Computed values

crystal  space group  case  functional  result
AlB2-type YB2  -  at 8 GPa  PBEsol  DOS near EF (about ±0.2 eV) 0.338 states/eV per atom; mean Fermi velocity ⟨vF⟩ 5.870 10⁵ m/s; Voigt–Reuss–Hill shear modulus 177.4 GPa; Young's modulus E in the Hill approximation 411.9 GPa; elastic stiffness coefficient c11 429.1 GPa; elastic stiffness coefficient c12 58.87 GPa
TaNbC  P3m1  -  PBE  DOS near EF (about ±0.2 eV) 0.287 states/eV per atom
AlCu  R-3m  -  LDA  DOS near EF (about ±0.2 eV) 0.304 states/eV per atom; mean Fermi velocity ⟨vF⟩ 9.684 10⁵ m/s; direction-averaged Drude plasma frequency 8.506 eV; ωp (basal plane) 8.930 eV; ħω_p,c 7.587 eV; direction-averaged ρλ 7.333 10⁻¹⁶ Ω m²
rock salt TiC  Fm-3m  at 6 GPa  LDA  DOS near EF (about ±0.2 eV) 0.144 states/eV per atom